Calculated properties

When the surface reaction RuCl2(CO)3(ads) + Zn(C2H5)(ads) → Zn(C2H5)Cl(ads) + RuCl(CO)3(ads) on Ru(0001) is calculated with RPBE//rev-vdW-DF2 (remark: only an estimate, as no saddle converged; a reactant or product has no intact minimum), the barrier height from the separately adsorbed reactants is 1.22 eV.

When the elementary step CH2CCHCCH* + O* → CHCCHCCH* + OH* on Mo(321) is calculated with optB88-vdW//rev-vdW-DF2 (remark: the same calculation in rev-vdW-DF2 missed its lab check), the barrier height from the separately adsorbed reactants is 1.14 eV.